Computed values

crystal & system & functional & spin-up minus spin-down electron count in the atom's Voronoi cell [electrons] \\
\hline
diamond cubic Si & defect pair of a substitutional S dopant and the C interstitial, charge +1, spin 1/2, about Cs symmetry, nucleus: Si with 1 C at 1.89 Å and 3 Si at 2.34 to 2.43 Å, 1.89 Å from the atom with the most spin & DD-PBE0 on HSE06 geometries & 0.017 \\